Relaxed structures from a DFT study of Cr on Si's site at the perfect screw dislocation in Si (Fd-3m)

They can include metastable forms and reference structures, such as a clean host or a free molecule. Learned potentials proposed many of the starting structures, and made any amorphous part.

The defect in the dipole's cell (CrSi575, charge +2, net moment 4 μB), relaxed in r2SCAN:
576
Lattice="20.3435 -18.8596 1.9249 19.8426 18.8596 -1.9245 0 0 15.3992" pbc="T T T"
Si 28.892 9.809 -0.952
Si 13.275 8.992 -0.727
Si 26.66 9.06 -0.736
Si 13.273 6.628 -0.646
Si 15.499 9.78 -0.57
Si 24.411 13.008 -0.578
Si 17.764 5.878 -0.471
Si 24.447 5.915 -0.534
Si 19.983 6.68 -0.456
Si 19.973 9.04 -0.502
Si 22.196 9.841 -0.541
Si 15.495 12.14 -0.543
Si 22.188 12.202 -0.489
Si 17.717 12.936 -0.458
Si 17.792 3.521 -0.324
Si 17.698 15.293 -0.323
Si 19.909 16.105 -0.297
Si 13.569 -0.451 0.045
Si 15.734 0.365 -0.032
Si 32.464 0.352 -0.029
Si 39.055 0.386 0.01
Si 19.848 18.457 -0.04
Si 5.594 0.441 0.08
Si 24.65 -3.505 0.386
Si 13.5 -2.811 0.36
Si 5.486 2.786 0.359
Si 34.537 3.485 0.408
Si 26.87 -2.696 0.521
Si 28.766 0.556 0.468
Si 11.315 -3.702 0.645
Si 32.324 2.676 0.556
Si 7.717 3.511 0.607
Si 11.305 -6.022 0.722
Si 7.71 5.886 0.698
Si 29.146 -6.657 0.816
Si 30.016 6.669 0.86
Si 30.022 9.029 0.93
Si 9.053 -6.69 1.046
Si 9.924 6.655 1.039
Si 9.925 9.019 0.951
Si 31.359 -5.873 1.139
Si 31.36 -3.491 1.211
Si 27.763 6.011 1.183
Si 12.158 9.769 1.163
Si 25.548 9.844 1.235
Si 12.203 2.681 1.343
Si 27.753 3.694 1.269
Si 14.407 5.852 1.325
Si 25.545 12.211 1.298
Si 6.761 -2.664 1.378
Si 16.63 6.647 1.429
Si 23.329 6.7 1.401
Si 16.622 9.007 1.373
Si 23.32 9.06 1.368
Si 18.845 9.805 1.421
Si 14.378 12.916 1.375
Si 4.543 -3.487 1.5
Si 33.59 -2.784 1.514
Si 25.572 2.791 1.541
Si 14.423 3.491 1.484
Si 21.108 5.902 1.476
Si 18.835 12.164 1.464
Si 21.054 12.966 1.458
Si 10.285 -0.548 1.605
Si 18.918 2.737 1.633
Si 21.131 3.543 1.613
Si 21.026 15.322 1.603
Si 23.336 -0.381 1.924
Si 33.536 -0.443 1.882
Si 2.194 0.415 1.908
Si 12.405 0.356 1.882
Si 18.991 0.384 1.9
Si 25.499 0.431 1.859
Si 35.74 0.366 1.938
Si 16.783 -0.428 1.95
Si 6.672 -0.339 2.029
Si 19.157 -16.121 2.189
Si 21.368 -15.307 2.206
Si 21.28 -3.539 2.203
Si 16.829 -2.783 2.184
Si 23.491 -2.725 2.247
Si 21.349 -12.95 2.338
Si 19.089 -6.697 2.339
Si 21.306 -5.894 2.346
Si 14.617 -3.587 2.29
Si 35.668 2.71 2.284
Si 4.36 3.572 2.285
Si 16.887 -12.215 2.383
Si 23.566 -12.148 2.409
Si 16.878 -9.856 2.432
Si 23.566 -9.789 2.438
Si 19.099 -9.055 2.386
Si 14.629 -5.944 2.424
Si 14.667 -13.015 2.481
Si 25.791 -6.626 2.502
Si 10.153 -2.772 2.513
Si 12.414 -9.092 2.63
Si 25.785 -8.982 2.571
Si 12.415 -6.742 2.634
Si 28.042 -3.487 2.555
Si 31.159 3.495 2.587
Si 28.026 -5.855 2.683
Si 8.812 2.868 2.652
Si 31.154 5.857 2.716
Si 8.707 0.562 2.931
Si 28.763 0.604 2.918
Si 28.894 9.83 2.908
Si 7.934 -5.868 3.036
Si 11.058 5.849 3.03
Si 32.507 -6.737 3.065
Si 28.905 2.909 3.126
Si 13.279 8.993 3.135
Si 26.66 9.08 3.147
Si 7.945 -3.498 3.156
Si 30.251 -2.747 3.157
Si 11.059 3.483 3.178
Si 13.282 6.633 3.213
Si 26.66 6.726 3.164
Si 24.44 5.931 3.33
Si 19.97 9.033 3.346
Si 15.502 9.781 3.284
Si 22.194 9.833 3.308
Si 15.495 12.14 3.314
Si 24.409 12.994 3.262
Si 34.714 -3.587 3.435
Si 17.758 5.871 3.378
Si 19.979 6.673 3.392
Si 22.186 12.193 3.358
Si 17.714 12.94 3.397
Si 36.926 -2.784 3.544
Si 3.392 -2.72 3.481
Si 15.565 2.705 3.468
Si 17.783 3.512 3.523
Si 24.457 3.575 3.461
Si 17.69 15.297 3.538
Si 22.246 2.768 3.563
Si 19.901 16.106 3.562
Si 3.235 -0.38 3.828
Si 36.896 -0.432 3.811
Si 26.742 -0.335 3.752
Si 15.611 0.36 3.83
Si 22.283 0.417 3.834
Si 39.093 0.384 3.849
Si 13.384 -0.455 3.93
Si 20.097 -0.401 3.857
Si 5.401 0.434 3.901
Si 32.509 0.365 3.889
Si 19.825 18.456 3.851
Si 22.494 -16.094 4.107
Si 18.038 -15.342 4.149
Si 17.948 -3.567 4.123
Si 20.158 -2.755 4.099
Si 30.388 -0.544 4.13
Si 24.635 -3.489 4.229
Si 13.489 -2.801 4.21
Si 5.47 2.793 4.213
Si 18.012 -12.984 4.288
Si 24.687 -12.932 4.335
Si 20.23 -12.18 4.273
Si 20.222 -9.821 4.312
Si 22.443 -9.018 4.35
Si 15.754 -6.724 4.337
Si 22.437 -6.658 4.294
Si 17.971 -5.924 4.258
Si 26.852 -2.669 4.34
Si 34.526 3.489 4.266
Si 13.543 -12.238 4.449
Si 15.758 -9.082 4.373
Si 24.658 -5.852 4.385
Si 32.306 2.687 4.416
Si 26.909 -12.151 4.502
Si 13.54 -9.885 4.512
Si 26.909 -9.796 4.51
Si 11.257 -3.525 4.46
Si 7.655 3.683 4.493
Si 11.266 -5.9 4.559
Si 7.667 6.001 4.563
Si 29.138 -9.045 4.748
Si 29.145 -6.688 4.664
Si 30.021 6.657 4.704
Si 9.927 9.02 4.801
Si 30.02 9.019 4.775
Si 9.05 -6.667 4.906
Si 9.919 6.664 4.885
Si 31.397 -6.021 4.974
Si 31.415 -3.701 5.014
Si 27.798 5.909 5.048
Si 12.159 9.763 5.037
Si 27.805 3.545 5.149
Si 25.533 9.869 5.095
Si 6.772 -2.697 5.198
Si 12.213 2.651 5.223
Si 14.406 5.839 5.182
Si 16.624 9.002 5.224
Si 23.314 9.065 5.223
Si 25.531 12.224 5.157
Si 14.376 12.914 5.235
Si 4.551 -3.506 5.338
Si 14.431 3.474 5.343
Si 21.1 5.906 5.33
Si 16.631 6.641 5.281
Si 23.319 6.705 5.261
Si 18.848 9.803 5.271
Si 18.841 12.163 5.313
Si 21.062 12.969 5.306
Si 33.593 -2.811 5.361
Si 25.582 2.789 5.389
Si 21.039 15.327 5.449
Si 8.688 0.533 5.453
Si 18.912 2.738 5.484
Si 21.125 3.549 5.468
Si 33.659 -0.457 5.726
Si 6.57 -0.372 5.734
Si 18.979 0.386 5.74
Si 25.658 0.441 5.682
Si 16.786 -0.429 5.761
Si 23.445 -0.372 5.765
Si 2.189 0.41 5.816
Si 35.823 0.356 5.784
Si 12.301 0.326 5.877
Si 19.169 -16.125 6.038
Si 16.825 -2.782 6.028
Si 21.378 -15.316 6.054
Si 14.614 -3.59 6.137
Si 21.281 -3.531 6.054
Si 23.492 -2.719 6.098
Si 35.676 2.698 6.125
Si 4.354 3.57 6.144
Si 21.354 -12.959 6.188
Si 16.885 -12.212 6.236
Si 19.099 -9.052 6.238
Si 19.09 -6.694 6.192
Si 21.308 -5.889 6.197
Si 14.665 -13.013 6.339
Si 23.572 -12.158 6.259
Si 16.878 -9.854 6.284
Si 23.563 -9.802 6.287
Si 25.78 -6.66 6.342
Si 14.631 -5.947 6.266
Si 25.788 -9.021 6.413
Si 12.407 -6.73 6.438
Si 28 -3.515 6.365
Si 8.82 2.757 6.361
Si 12.409 -9.087 6.454
Si 28.003 -5.879 6.519
Si 10.163 -2.882 6.506
Si 31.132 3.477 6.452
Si 30.371 -0.598 6.62
Si 31.139 5.847 6.569
Si 30.252 -2.907 6.848
Si 10.266 -0.575 6.781
Si 28.892 9.815 6.753
Si 7.917 -5.862 6.897
Si 11.041 5.849 6.875
Si 32.507 -6.749 6.951
Si 7.915 -3.496 7.036
Si 11.028 3.481 7.001
Si 26.661 6.722 6.982
Si 13.278 8.979 6.994
Si 26.659 9.072 6.98
Si 28.919 2.758 7.063
Si 13.275 6.62 7.065
Si 15.501 9.775 7.134
Si 24.412 13.008 7.126
Si 17.764 5.879 7.232
Si 24.445 5.923 7.177
Si 19.983 6.681 7.248
Si 19.973 9.04 7.2
Si 22.196 9.842 7.163
Si 15.499 12.134 7.165
Si 22.189 12.203 7.213
Si 17.718 12.934 7.245
Si 34.7 -3.589 7.295
Si 3.414 -2.722 7.323
Si 15.582 2.71 7.329
Si 24.465 3.565 7.315
Si 36.909 -2.784 7.406
Si 22.251 2.766 7.41
Si 17.793 3.523 7.379
Si 17.697 15.291 7.381
Si 19.909 16.104 7.404
Si 32.379 0.297 7.598
Si 3.372 -0.377 7.686
Si 13.57 -0.449 7.748
Si 20.101 -0.399 7.698
Si 26.665 -0.383 7.698
Si 36.835 -0.438 7.717
Si 15.735 0.367 7.673
Si 22.314 0.413 7.663
Si 39.033 0.378 7.726
Si 19.843 18.457 7.666
Si 5.596 0.44 7.782
Si 28.787 0.52 7.906
Si 22.486 -16.094 7.971
Si 18.04 -15.343 7.994
Si 17.945 -3.561 7.973
Si 20.158 -2.753 7.95
Si 18.013 -12.988 8.135
Si 20.23 -12.184 8.119
Si 22.43 -6.669 8.142
Si 17.966 -5.92 8.109
Si 24.623 -3.516 8.069
Si 13.502 -2.809 8.062
Si 5.486 2.786 8.061
Si 34.519 3.46 8.103
Si 24.686 -12.934 8.196
Si 20.22 -9.827 8.16
Si 15.752 -9.082 8.224
Si 22.44 -9.027 8.197
Si 15.746 -6.723 8.189
Si 24.649 -5.873 8.227
Si 26.835 -2.718 8.189
Si 32.304 2.631 8.233
Si 13.527 -12.232 8.3
Si 11.317 -3.7 8.347
Si 7.717 3.512 8.308
Si 26.901 -12.136 8.4
Si 13.525 -9.867 8.359
Si 26.902 -9.787 8.386
Si 11.306 -6.02 8.424
Si 7.709 5.887 8.399
Si 29.133 -6.688 8.505
Si 29.138 -9.048 8.599
Si 30.024 6.664 8.56
Si 30.024 9.024 8.63
Si 9.054 -6.685 8.749
Si 9.924 6.657 8.741
Si 9.923 9.022 8.654
Si 31.359 -5.953 8.823
Si 31.367 -3.599 8.846
Si 27.782 5.976 8.887
Si 12.152 9.781 8.878
Si 25.548 9.847 8.947
Si 12.203 2.682 9.045
Si 27.79 3.647 8.968
Si 14.407 5.851 9.034
Si 25.545 12.213 9.004
Si 6.763 -2.664 9.079
Si 16.63 6.647 9.132
Si 23.329 6.703 9.11
Si 16.623 9.006 9.077
Si 23.32 9.063 9.072
Si 18.845 9.806 9.123
Si 14.375 12.921 9.076
Si 4.545 -3.487 9.202
Si 33.562 -2.801 9.216
Si 25.598 2.783 9.242
Si 14.422 3.491 9.188
Si 21.108 5.903 9.18
Si 18.836 12.164 9.166
Si 21.055 12.967 9.159
Si 10.285 -0.547 9.304
Si 18.921 2.737 9.337
Si 21.135 3.544 9.321
Si 21.028 15.323 9.303
Si 33.363 -0.47 9.607
Si 23.402 -0.378 9.642
Si 35.62 0.335 9.647
Si 2.191 0.415 9.61
Si 12.403 0.357 9.583
Si 18.994 0.385 9.611
Si 25.593 0.427 9.583
Si 16.785 -0.428 9.655
Si 6.676 -0.338 9.729
Si 19.148 -16.128 9.897
Si 21.36 -15.314 9.909
Si 21.286 -3.537 9.905
Si 16.831 -2.783 9.887
Si 21.341 -12.958 10.04
Si 19.089 -6.699 10.04
Si 21.308 -5.895 10.047
Si 14.619 -3.587 9.992
Si 23.501 -2.727 9.95
Si 35.632 2.684 9.988
Si 4.361 3.575 9.987
Si 16.879 -12.226 10.082
Si 23.559 -12.157 10.11
Si 16.874 -9.864 10.132
Si 23.556 -9.801 10.139
Si 19.095 -9.059 10.086
Si 14.63 -5.944 10.125
Si 14.657 -13.034 10.177
Si 25.767 -6.651 10.195
Si 27.984 -3.548 10.196
Si 10.153 -2.771 10.214
Si 12.415 -9.094 10.331
Si 25.774 -9.001 10.269
Si 12.416 -6.744 10.335
Si 31.167 3.47 10.276
Si 27.997 -5.901 10.367
Si 29.031 0.436 10.371
Si 8.813 2.871 10.353
Si 31.159 5.836 10.411
Si 30.17 -2.746 10.617
Si 8.71 0.565 10.631
Si 28.896 9.822 10.608
Si 7.934 -5.867 10.739
Si 11.057 5.855 10.732
Si 32.496 -6.719 10.782
Si 28.955 2.758 10.784
Si 13.273 9.009 10.844
Si 26.668 9.06 10.848
Si 7.945 -3.497 10.857
Si 11.059 3.487 10.879
Si 13.279 6.643 10.919
Si 26.676 6.697 10.865
Si 24.449 5.922 11.03
Si 19.97 9.034 11.047
Si 15.5 9.786 10.985
Si 22.192 9.835 11.009
Si 15.492 12.145 11.013
Si 24.408 12.998 10.964
Si 34.705 -3.583 11.132
Si 17.757 5.871 11.079
Si 19.978 6.675 11.093
Si 22.187 12.195 11.059
Si 17.713 12.942 11.096
Si 36.918 -2.782 11.243
Si 3.393 -2.718 11.18
Si 15.564 2.702 11.169
Si 17.781 3.512 11.223
Si 24.475 3.564 11.161
Si 17.691 15.3 11.232
Si 22.261 2.763 11.264
Si 19.902 16.108 11.259
Si 3.241 -0.377 11.525
Si 26.924 -0.36 11.451
Si 36.853 -0.429 11.498
Si 15.606 0.358 11.53
Si 22.317 0.411 11.539
Si 39.064 0.382 11.54
Si 19.827 18.46 11.533
Si 13.38 -0.456 11.629
Si 20.12 -0.402 11.558
Si 5.405 0.438 11.599
Si 32.217 0.272 11.655
Si 22.493 -16.093 11.808
Si 17.954 -3.568 11.825
Si 20.167 -2.756 11.803
Si 18.01 -15.36 11.851
Si 24.646 -3.495 11.93
Si 13.488 -2.802 11.91
Si 5.473 2.798 11.912
Si 17.998 -12.999 11.989
Si 24.689 -12.928 12.036
Si 20.219 -12.188 11.974
Si 20.217 -9.827 12.013
Si 15.755 -6.727 12.037
Si 22.437 -6.661 11.996
Si 17.972 -5.926 11.959
Si 26.875 -2.693 12.026
Si 34.482 3.455 11.968
Si 13.541 -12.249 12.147
Si 15.756 -9.087 12.072
Si 22.439 -9.023 12.051
Si 24.66 -5.857 12.086
Si 32.258 2.625 12.131
Si 26.911 -12.143 12.204
Si 13.539 -9.894 12.211
Si 26.912 -9.785 12.211
Si 11.256 -3.527 12.16
Cr 30.08 -0.859 12.155
Si 7.658 3.689 12.193
Si 11.265 -5.903 12.259
Si 7.671 6.01 12.264
Si 29.141 -9.026 12.45
Si 29.137 -6.661 12.359
Si 30.027 6.636 12.401
Si 9.928 9.041 12.502
Si 30.021 9.003 12.473
Si 9.05 -6.672 12.606
Si 31.361 -5.9 12.649
Si 9.922 6.679 12.585
Si 31.371 -3.526 12.651
Si 27.82 5.84 12.734
Si 12.146 9.821 12.727
Si 27.849 3.449 12.832
Si 25.535 9.865 12.787
Si 6.772 -2.695 12.898
Si 12.213 2.651 12.921
Si 14.407 5.838 12.879
Si 16.624 9.004 12.923
Si 23.315 9.062 12.92
Si 25.531 12.222 12.853
Si 14.371 12.932 12.927
Si 4.551 -3.502 13.038
Si 33.589 -2.769 13.05
Si 14.43 3.473 13.041
Si 21.101 5.905 13.026
Si 16.629 6.643 12.98
Si 23.321 6.701 12.955
Si 18.847 9.805 12.97
Si 18.84 12.165 13.01
Si 21.061 12.971 13.005
Si 25.605 2.764 13.083
Si 21.039 15.329 13.147
Si 8.689 0.535 13.152
Si 18.913 2.737 13.179
Si 21.126 3.547 13.162
Si 6.571 -0.37 13.433
Si 33.608 -0.412 13.404
Si 18.977 0.383 13.429
Si 25.748 0.42 13.361
Si 16.784 -0.432 13.454
Si 23.503 -0.379 13.459
Si 2.191 0.414 13.506
Si 35.793 0.364 13.474
Si 12.298 0.326 13.575
Si 19.16 -16.126 13.736
Si 16.824 -2.785 13.726
Si 21.372 -15.316 13.752
Si 14.613 -3.593 13.835
Si 21.295 -3.531 13.757
Si 23.514 -2.723 13.805
Si 35.67 2.705 13.821
Si 4.357 3.575 13.841
Si 21.353 -12.957 13.886
Si 16.87 -12.227 13.936
Si 19.094 -9.057 13.938
Si 19.091 -6.696 13.893
Si 21.311 -5.89 13.899
Si 14.648 -13.039 14.04
Si 23.573 -12.154 13.959
Si 16.873 -9.864 13.984
Si 23.568 -9.795 13.987
Si 25.791 -6.643 14.048
Si 14.629 -5.951 13.965
Si 25.795 -9.008 14.116
Si 12.406 -6.736 14.137
Si 28.02 -3.479 14.076
Si 8.821 2.759 14.06
Si 12.407 -9.096 14.153
Si 28.016 -5.852 14.226
Si 10.161 -2.882 14.205
Si 31.12 3.464 14.163
Si 31.135 5.836 14.278
Si 10.264 -0.575 14.481
Si 32.481 -6.665 14.636
Si 7.917 -5.864 14.595
Si 30.253 -2.773 14.557
Si 30.403 -0.419 14.612
Si 11.041 5.852 14.571
Si 7.914 -3.497 14.735
Si 11.029 3.483 14.699
Si 26.665 6.705 14.654
Si 28.919 2.737 14.822
Si 34.699 -3.572 14.978
Si 3.413 -2.719 15.022
Si 15.581 2.708 15.024
Si 24.466 3.556 14.998
Si 36.913 -2.777 15.099
Si 22.249 2.762 15.1
Si 22.307 0.407 15.331
Si 3.37 -0.375 15.381
Si 20.094 -0.403 15.38
Si 26.684 -0.371 15.435
Si 36.865 -0.427 15.383
Si 20.157 -2.755 15.645
Si 22.489 -16.09 15.666
Si 18.036 -15.34 15.692
Si 17.944 -3.563 15.67
Si 18.013 -12.984 15.834
Si 20.231 -12.181 15.818
Si 22.438 -6.663 15.844
Si 17.964 -5.922 15.808
Si 24.691 -12.927 15.895
Si 20.224 -9.823 15.86
Si 15.75 -9.085 15.923
Si 22.444 -9.021 15.898
Si 15.744 -6.725 15.887
Si 24.659 -5.863 15.934
Si 13.522 -12.239 16.001
Si 26.906 -12.125 16.1
Si 13.523 -9.872 16.058
Si 26.91 -9.773 16.087
Si 29.144 -9.024 16.302
